Relaxed structures from a DFT study of the aqueous cleavage of the Hf-O bond of Hf(OH)F2-OHf(OH)3 (a cluster model of HfO2) by HCl; 3 further explicit waters, its parts already together

They can include metastable forms and fragments. Learned potentials proposed many of the starting structures.

The reactants' complex (1 Cl, 2 F, 11 H, 2 Hf and 8 O atoms, singlet), relaxed in B3LYP-D4 in a continuum of water:
24
pbc="F F F"
O 2.503 -1.074 -0.698
Hf 0.186 -0.924 -0.569
O 0.611 0.099 -2.561
O 0.367 -1.571 1.352
O -1.695 -0.342 -0.336
Hf -2.613 0.848 0.922
O -1.287 2.356 1.129
F -4.161 0.209 2.007
F -3.836 1.768 -0.35
Cl 3.204 1.723 -2.056
O 0.856 1.144 0.083
O -1.499 -0.217 2.592
O -0.069 -2.624 -1.571
H 2.943 -0.276 -1.087
H 1.413 0.689 -2.595
H 1.206 -1.758 1.797
H 0.473 -3.075 -2.231
H 0.154 1.755 0.448
H 0.66 -0.481 -3.339
H 2.966 -1.256 0.137
H -2.007 -0.771 3.205
H -0.735 -0.782 2.239
H 1.516 1.652 -0.434
H -1.156 2.907 1.914

The products' complex (1 Cl, 2 F, 11 H, 2 Hf and 8 O atoms, singlet), relaxed in B3LYP-D4 in a continuum of water:
24
pbc="F F F"
O 0.412 1.022 -1.202
Hf 0.04 -1.143 -1.71
O -1.565 -0.877 -0.16
O 1.798 -1.486 -2.615
O 1.273 -1.394 0.185
Hf -0.017 1.53 2.545
O 1.287 1.973 1.092
F 0.394 1.512 4.479
F 0.507 -0.434 2.514
Cl -0.865 3.879 2.788
O -0.674 -3.016 -1.821
O -1.75 0.955 1.684
O -0.948 -0.379 -3.279
H 0.786 1.374 -0.338
H -1.984 -1.669 0.21
H 2.6 -1.856 -2.222
H -0.884 0.523 -3.621
H 0.975 -1.054 1.067
H -1.641 -0.147 0.535
H -0.173 1.705 -1.562
H 2.23 -1.248 0.134
H -2.527 1.525 1.591
H -1.523 -3.338 -1.489
H 2.248 2.043 1.194

An intermediate (1 Cl, 2 F, 11 H, 2 Hf and 8 O atoms, singlet), relaxed in B3LYP-D4 in a continuum of water:
24
pbc="F F F"
O -1.89 -0.328 0.291
Hf 0.025 -0.71 1.413
O -0.901 1.024 2.638
O 1.552 -0.534 2.685
O 0.652 0.909 0.075
Hf 0.609 1.303 -2.038
O 1.115 -0.872 -2.245
F 0.268 3.234 -1.756
F 0.633 1.395 -4.028
Cl 3.129 1.683 -1.971
O 0.847 -1.984 0.04
O -1.357 0.726 -1.985
O -1.067 -2.056 2.422
H -1.772 0.066 -0.643
H -0.289 1.679 3.013
H 1.634 -0.112 3.55
H -1.962 -2.379 2.256
H 0.623 -2.926 0.034
H -1.616 1.532 2.219
H -2.533 -1.05 0.234
H -1.803 0.336 -2.751
H 1.114 1.596 0.583
H 1.947 -1.136 -2.669
H 1.04 -1.396 -1.366

The products' complex (1 Cl, 2 F, 11 H, 2 Hf and 8 O atoms, singlet), relaxed in B3LYP-D4 in a continuum of water:
24
pbc="F F F"
O 2.398 0.174 -0.23
Hf -1.351 0.549 1.585
O -1.358 -1.343 0.79
O -1.279 0.747 3.588
O 0.853 0.131 1.838
Hf 1.782 -0.577 -2.025
O 0.486 -1.941 -0.869
F 3.006 0.622 -3.016
F 2.966 -2.156 -2.168
Cl 0.55 -1.16 -4.167
O -0.574 1.995 0.35
O 0.123 0.868 -1.851
O -3.244 0.941 1.316
H -0.266 -1.699 -0.209
H -2.206 -1.728 0.527
H -2.088 0.902 4.095
H -4.175 1.136 1.183
H 1.11 -0.625 2.389
H -0.656 0.845 -2.427
H 2.992 0.936 -0.162
H 1.472 0.136 1.029
H -0.139 1.347 -0.984
H -1.117 2.772 0.149
H 0.715 -2.873 -0.732

The reactants' complex (1 Cl, 2 F, 11 H, 2 Hf and 8 O atoms, singlet), relaxed in B3LYP-D4 in a continuum of water:
24
pbc="F F F"
O 1.2 1.364 -2.308
Hf -0.06 1.706 -0.52
O 0.357 -2.791 -1.002
O -0.665 3.452 -1.277
O -0.768 -0.099 -0.752
Hf -1.008 -1.709 0.449
O -2.021 -0.584 1.824
F -0.684 -3.306 1.64
F -2.584 -2.519 -0.451
Cl 2.464 -1.33 -2.628
O -1.553 1.863 1.124
O 0.975 -1.08 1.406
O 1.461 1.486 0.768
H 1.805 2.052 -2.632
H 1.049 -2.299 -1.533
H -1.394 3.696 -1.862
H 2.035 2.125 1.214
H -1.782 0.959 1.535
H 0.745 -3.648 -0.763
H 1.656 0.473 -2.43
H 1.154 -1.342 2.322
H 1.278 -0.135 1.3
H -1.456 2.512 1.838
H -2.201 -0.846 2.738

A reactant or product on its own (1 Cl, 2 F, 1 H, 1 Hf and 1 O atoms, singlet), relaxed in B3LYP-D4 in a continuum of water:
6
pbc="F F F"
O 0.466 -0.752 1.239
Hf 0.013 0.121 -0.427
F 0.351 2.029 -0.356
F 1.04 -0.741 -1.832
Cl -2.346 -0.212 -0.783
H 0.476 -0.446 2.158
